DFT results

Calculations on Au4MnSe4 (I-42m) with HSE06 yield a density of states within about 0.2 eV of the Fermi energy of 0.392 states/eV per atom, a spin polarization P close to the Fermi level of 28.55 % and a maximum site-projected spin moment of 4.466 μ_B.
With PET-OMat-S (machine-learned potential), we obtain for Ga2 In1 Ru8 Ti2 Zn3 (I4/mmm) a lowest optical phonon frequency at Γ (imaginary shown as negative) of 44.39 cm-1.